Calculated properties

Within r2SCAN+rVV10, a polar Pca2_1 Hf0.5Zr0.5O2(001) slab between the (110) faces of two molybdenum electrodes shorted together (8 cation planes thick, ordered, bcc Mo electrode strained to the film, abrupt single-domain, cubic fluorite reference for P, outermost cation plane at the top interface fully replaced by V, 1/2 O excess per outermost cation there, P oriented away from the top interface) (remark: not checked against measurements; sensitive to spin) is found to have an out-of-plane electric field in the film (negative when opposite to the polarization) of -4.1 MV/cm. Within PBEsol on r2SCAN+rVV10 geometries, a wurtzite Al0.67Sc0.33N(0001) thin-film capacitor with its top and bottom Mo(110) electrodes shorted together (8 cation planes thick, ordered alloy with zigzag chains of the rarer cation, at +2% biaxial strain, bcc Mo strained to fit the film, abrupt single-domain model) (remark: not checked against measurements; the electrode is strained by up to 5.7%) is found to have an out-of-plane electric field in the film (negative when opposite to the polarization) of 1.3 MV/cm.